First-principles data

[r2SCAN+rVV10] perovskite-phase CaTiO3 with Pb occupying 2 of the Ca sites in 8 formula units, one quasi-random cell, stress-free, space group P42mc (remark: not checked against measurements): average bond length d_av of Pb = 2.705 Å, shortest nearest-neighbour bond length at Pb sites = 2.427 Å, ECoN(Pb) = 9.9, average bond length d_av of Ca = 2.479 Å, shortest nearest-neighbour bond length at Ca sites = 2.318 Å, ECoN(Ca) = 7.9
[r2SCAN+rVV10] perovskite PbTiO3, (110) film at +2% biaxial strain, space group P1 (remark: not checked against measurements): average bond length d_av of Pb = 2.647 Å, shortest nearest-neighbour bond length at Pb sites = 2.434 Å, ECoN(Pb) = 7.8, maximum lead offset with respect to its site in the ideal structure = 0.51 Å, average bond length d_av of Ti = 1.909 Å, shortest nearest-neighbour bond length at Ti sites = 1.779 Å